Simulation summary

At the DFT (r2SCAN) level, Y6Rh5Ir (space group Cmmm) shows a plasma frequency of 3.92 eV, a rms Fermi velocity of 5.20 ×10⁵ m/s, a resistivity times mean free path of 18.5 ×10⁻¹⁶ Ω m², a lowest plasma frequency of 3.69 eV, a highest plasma frequency of 4.07 eV and a resistivity times mean free path along best axis of 17.4 ×10⁻¹⁶ Ω m².
At the DFT (r2SCAN) level, CaPd2PtB (space group P4/mmm) shows a plasma frequency of 4.57 eV, a rms Fermi velocity of 4.74 ×10⁵ m/s, a resistivity times mean free path of 12.3 ×10⁻¹⁶ Ω m², a lowest plasma frequency of 4.38 eV, a highest plasma frequency of 4.94 eV and a resistivity times mean free path along best axis of 10.2 ×10⁻¹⁶ Ω m².
At the DFT (r2SCAN) level, CaBiUO2 (space group I4mm) shows a plasma frequency of 3.73 eV, a rms Fermi velocity of 6.98 ×10⁵ m/s, a resistivity times mean free path of 27.9 ×10⁻¹⁶ Ω m², a lowest plasma frequency of 0.25 eV, a highest plasma frequency of 4.56 eV and a resistivity times mean free path along best axis of 18.6 ×10⁻¹⁶ Ω m².
According to DFT (r2SCAN), TiPd2 (space group Immm) has a plasma frequency of 4.34 eV, a rms Fermi velocity of 5.01 ×10⁵ m/s, a resistivity times mean free path of 14.0 ×10⁻¹⁶ Ω m², a lowest plasma frequency of 3.76 eV, a highest plasma frequency of 5.19 eV and a resistivity times mean free path along best axis of 9.54 ×10⁻¹⁶ Ω m².
According to DFT (r2SCAN), Fe6IrPt5 (space group Immm) has a plasma frequency of 3.37 eV, a rms Fermi velocity of 4.10 ×10⁵ m/s, a resistivity times mean free path of 18.9 ×10⁻¹⁶ Ω m², a lowest plasma frequency of 2.68 eV, a highest plasma frequency of 4.37 eV and a resistivity times mean free path along best axis of 11.2 ×10⁻¹⁶ Ω m².
According to DFT (r2SCAN), MgTa2Ni9 (space group P4/mmm) has a plasma frequency of 2.19 eV, a rms Fermi velocity of 4.45 ×10⁵ m/s, a resistivity times mean free path of 52.4 ×10⁻¹⁶ Ω m², a lowest plasma frequency of 1.71 eV, a highest plasma frequency of 2.40 eV and a resistivity times mean free path along best axis of 44.9 ×10⁻¹⁶ Ω m².
According to DFT (r2SCAN), Sr2Au3P (space group Fmmm) has a plasma frequency of 3.18 eV, a rms Fermi velocity of 5.07 ×10⁵ m/s, a resistivity times mean free path of 30.3 ×10⁻¹⁶ Ω m², a lowest plasma frequency of 1.26 eV, a highest plasma frequency of 3.90 eV and a resistivity times mean free path along best axis of 20.4 ×10⁻¹⁶ Ω m².
At the DFT (r2SCAN) level, MoNi6Au (space group P4/mmm) shows a plasma frequency of 2.96 eV, a rms Fermi velocity of 3.04 ×10⁵ m/s, a resistivity times mean free path of 18.8 ×10⁻¹⁶ Ω m², a lowest plasma frequency of 1.76 eV, a highest plasma frequency of 3.40 eV and a resistivity times mean free path along best axis of 14.3 ×10⁻¹⁶ Ω m².